Computed values

At the DFT-PBEsol level, Au2Cs3I (Immm, #71) shows a compression modulus of 10 GPa.
According to DFT-PBEsol, AgKTe (P-6m2, #187) has a compression modulus of 28 GPa.
According to MACE-MPA-0 (machine-learned potential), AlHfSc2C (P4/mmm, #123) has a compression modulus of 114 GPa.
According to DFT-PBEsol, Zn3PtBa (I4mm, #107) has a compression modulus of 64 GPa.
According to DFT-PBEsol, MoV2P3 (R32, #155) has a compression modulus of 204 GPa.
At the rVV10 level, SnZrHfTe6 (P3m1, #156) shows a compression modulus of 29 GPa.
At the DFT-r2SCAN level, Pt3La2Si (Pmm2, #25) shows a compression modulus of 110 GPa.
At the SevenNet-l3i5 (machine-learned potential) level, Na4OCl2 (I4/mmm) shows a compression modulus of 27 GPa.